Computed values

Within r2SCAN+rVV10, rhombohedral Ba$_{2}$CuAu in R3m is found to have an E$_{exf}$ of 37.8 meV/Å^2, an exfoliation energy E$_{exf}$ of 172 meV atom⁻¹, a monolayer density of states at the Fermi level of 0.98 per eV per atom, a monolayer work function of 2.74 eV and a monolayer thickness between outermost atomic centers of 4.09 Å.

tetragonal lead(II) oxide (PbO) in P4/nmm was studied in r2SCAN+rVV10, where its E$_{exf}$ equals 22.2 meV/Å^2, its exfoliation energy E$_{exf}$ equals 88 meV atom⁻¹, its ionisation energy of the monolayer equals 4.97 eV and its monolayer electron affinity equals 1.73 eV.

orthorhombic tin monosulfide (SnS) in Cmcm was studied in r2SCAN+rVV10, where its E$_{exf}$ equals 30.6 meV/Å^2, its exfoliation energy E$_{exf}$ equals 126 meV atom⁻¹ and its ionisation energy of the monolayer equals 4.76 eV.

Within r2SCAN+rVV10, C14H10MnN6Ni in C2/m is found to have an E$_{exf}$ of 22.7 meV/Å^2, an exfoliation energy E$_{exf}$ of 36 meV atom⁻¹, an ionisation energy of the monolayer of 3.61 eV and a monolayer electron affinity of 1.73 eV.

Ba2O in P4/nmm was studied in r2SCAN+rVV10, where its E$_{exf}$ equals 30.2 meV/Å^2, its exfoliation energy E$_{exf}$ equals 130 meV atom⁻¹, its monolayer work function equals 2.06 eV, its monolayer thickness between outermost atomic centers equals 6.57 Å and its relaxation strain of the exfoliated layer equals -1.1 %.

Within r2SCAN+rVV10, tetragonal RbKFe$_{2}$P$_{2}$ in P4mm is found to have an E$_{exf}$ of 21.6 meV/Å^2, an exfoliation energy E$_{exf}$ of 53 meV atom⁻¹, a monolayer density of states at the Fermi level of 0.76 per eV per atom, a vacuum level shift ΔE$_{vac}$ across the layer of 0.07 eV and a monolayer thickness between outermost atomic centers of 6.16 Å.

monoclinic Gd(OH)$_{2}$I in P2$_{1}$/m was studied in r2SCAN+rVV10, where its E$_{exf}$ equals 27.6 meV/Å^2, its exfoliation energy E$_{exf}$ equals 56 meV atom⁻¹, its exfoliation energy without layer relaxation equals 34.3 meV/Å^2 and its ionisation energy of the monolayer equals 6.08 eV.

Within r2SCAN+rVV10, monoclinic VS$_{3}$ in P2$_{1}$/m is found to have an E$_{exf}$ of 22.1 meV/Å^2, an exfoliation energy E$_{exf}$ of 45 meV atom⁻¹, an ionisation energy of the monolayer of 5.26 eV and a monolayer electron affinity of 4.67 eV.

Within r2SCAN+rVV10, monoclinic BiAsO$_{3}$ in P2$_{1}$/c is found to have an E$_{exf}$ of 35.7 meV/Å^2, an exfoliation energy E$_{exf}$ of 87 meV atom⁻¹ and an exfoliation energy without layer relaxation of 47.3 meV/Å^2.

monoclinic GeTeSe in P2$_{1}$/m was studied in r2SCAN+rVV10, where its E$_{exf}$ equals 24.8 meV/Å^2, its exfoliation energy E$_{exf}$ equals 130 meV atom⁻¹, its ionisation energy of the monolayer equals 4.62 eV and its monolayer electron affinity equals 4.45 eV.

trigonal Ti$_{3}$SBr$_{7}$ in P3m1 was studied in r2SCAN+U+rVV10, where its E$_{exf}$ equals 13.8 meV/Å^2, its exfoliation energy E$_{exf}$ equals 60 meV atom⁻¹, its vacuum level shift ΔE$_{vac}$ across the layer equals 0.21 eV, its net moment μ$_{net}$ of the free-standing layer equals 3 μB per formula unit and its monolayer thickness between outermost atomic centers equals 2.99 Å.

Within r2SCAN+rVV10, monoclinic ordered Bi$_{2}$Te$_{2.5}$S$_{0.5}$ in Cm is found to have an E$_{exf}$ of 17.8 meV/Å^2, an exfoliation energy E$_{exf}$ of 58 meV atom⁻¹ and a vacuum level shift ΔE$_{vac}$ across the layer of 0.34 eV.